Calculations on AgNiPt4 (P4/mmm, tetragonal) with MACE-MPA-0 (machine-learned potential) yield an incompressibility of 199 GPa.
With PET-OMAD-S (machine-learned potential), we obtain for CaPd12 (P6/mmm) an incompressibility of 163 GPa.
With DFT (PBEsol), we obtain for RuRhTe4 (P21/c) an incompressibility of 121 GPa.
With DFT (PBEsol), we obtain for CLa5S4 (I4/m, tetragonal) an incompressibility of 90 GPa.